DFT results

Task: estimate the a mean-field microkinetic model on r2SCAN+rVV10//rev-vdW-DF2 (worse than guessing on published processes) result for thermal ALD of TiSi2 on Si-terminated C54-TiSi2(111) from Ti(N(CH3)2)2Cl2, then Si3H8 (doses: 10 Pa for 2 s then 100 Pa for 10 s, with 5 s purges) (remark: this model missed its lab check; growth from the precursor alone may be false; the model has no sink for the precursor's carbon, so any that stays limits growth; some by-products' volatility is assumed; saturation is unsure, as dense layers rebuild the surface; no growth of TiSi2, with solid SiC favoured; that may be false, as this functional puts deposition too far uphill).
Answer: net Si GPC at 100 °C 0.00 atoms/nm², net Ti GPC at 100 °C 0.00 atoms/nm², net Si GPC at 200 °C 0.00 atoms/nm² and net Ti GPC at 200 °C 0.00 atoms/nm²